Calculated properties

Formula	System	Theory	Remark	log10 of the surface reaction rate constant in s⁻¹ at 25 °C, from the adsorbed state	log10 of the surface reaction rate constant in s⁻¹ at 250 °C, from the adsorbed state	log10 of the surface reaction rate constant in s⁻¹ at 600 °C, from the adsorbed state
α-quartz SiO2(0001) with 9.7 geminal OH groups per nm²	etch step (*O)SiF3 + HF(g) + iPrOH(g) → *OH + CH3(CH(CH3)(OH))(g) + SiF4(g) (HF breaking the last Si-O back bond, with iPrOH as the proton's relay; once the site has reacted with 1 HF), simulation cell with a 1.44 nm² cross-section parallel to the surface	transition-state theory on HSE06-D3(BJ)//r2SCAN+rVV10	r2SCAN+rVV10 missed its lab check on barriers	-10.6	-1.5	3.4